SrCaMgAs2 [Cmc21], (010) surface / r²SCAN+rVV10 / surface formation energy: 1.0 J m⁻²
Heusler Co2TiAl [Fm-3m], (331) surface / DFT (r2SCAN) / surface formation energy: 2.8 J m⁻²
P4O7Se [P-1], (11-1) surface / r²SCAN+D4 / surface formation energy: 0.2 J m⁻²
(010) YCu4Al surface [Cmmm] / DFT (r2SCAN) / surface formation energy: 1.5 J m⁻²
(001) CeCr2Si2C surface [P4/mmm] / DFT (r2SCAN) / surface formation energy: 1.6 J m⁻²
CuTi4Se8 [P-3m1], (01-11) surface / DFT (PBEsol) / surface formation energy: 0.4 J m⁻²
(021) NbV2C surface [Cmcm] / DFT (r2SCAN) / surface formation energy: 2.8 J m⁻²
(001) Mn3Pd7 surface [C2/m] / DFT (r2SCAN) / surface formation energy: 1.8 J m⁻²
Hf15SiO32 [P1], (101) surface / DFT (r2SCAN) / surface formation energy: 1.3 J m⁻²
(10-12) Zr5Sn4 surface [P6_3/mcm] / DFT (r2SCAN) / surface formation energy: 1.5 J m⁻²
thortveitite (Sc2Si2O7) [C2/m], (111) surface / DFT (r2SCAN) / surface formation energy: 1.2 J m⁻²
LiSrSb [Pnma], (101) surface / DFT (r2SCAN) / surface formation energy: 0.7 J m⁻²
(100) K3TaTe4 surface [I-43m] / r²SCAN+rVV10 / surface formation energy: 0.3 J m⁻²
(100) HfCoGa2 surface [I4mm], spin-restricted / DFT (r2SCAN) / surface formation energy: 1.9 J m⁻²
(01-12) Mn6Fe7 surface [R-3m] / DFT (r2SCAN) / surface formation energy: 2.0 J m⁻²
Fe13Ge3 [Pm-3m], (211) surface / DFT (r2SCAN) / surface formation energy: 2.1 J m⁻²
(01-15) LaHf3N4 surface [R-3m] / DFT (r2SCAN) / surface formation energy: 1.6 J m⁻²
(0001) Bi3Te2Se surface [P-3m1] / r²SCAN+rVV10 / surface formation energy: 0.1 J m⁻²
(20-21) Ti3GeN2 surface [P6_3/mmc] / DFT (PBEsol) / surface formation energy: 1.8 J m⁻²
CoOs3 [P-6m2], (20-21) surface / DFT (r2SCAN) / surface formation energy: 3.3 J m⁻²
(001) AgZn2InSe4 surface [I-42m] / r²SCAN+rVV10 / surface formation energy: 0.6 J m⁻²
(110) TmMn4Si2 surface [P4_2/mnm] / DFT (r2SCAN) / surface formation energy: 1.8 J m⁻²
(0001) delta-Ni2Al3 surface, spin-restricted / DFT (r2SCAN) / surface formation energy: 1.9 J m⁻²
(120) Ca3Bi2O surface [Pbam] / r²SCAN+rVV10 / surface formation energy: 0.7 J m⁻²
(001) SrIn2I8 surface [I422] / r²SCAN+rVV10 / surface formation energy: 0.0 J m⁻²
(110) Sr2Ag2O5 surface [Pna2_1] / r²SCAN+U+rVV10 / surface formation energy: 0.9 J m⁻²
(131) Li5Ni2Fe5O12 surface [P2/m] / r²SCAN+U / surface formation energy: 0.9 J m⁻²
TaMoB2 [Amm2], (001) surface / DFT (r2SCAN) / surface formation energy: 3.1 J m⁻²
(102) BeAl2SiN4 surface [I-4] / DFT (r2SCAN) / surface formation energy: 2.6 J m⁻²
TcNi [P4/mmm], (001) surface / DFT (r2SCAN) / surface formation energy: 2.9 J m⁻²
(103) YFe2Si2 surface [I4/mmm], spin-restricted / DFT (PBEsol) / surface formation energy: 2.1 J m⁻²
(110) CuAlSnS4 surface [Imma] / DFT (r2SCAN) / surface formation energy: 0.5 J m⁻²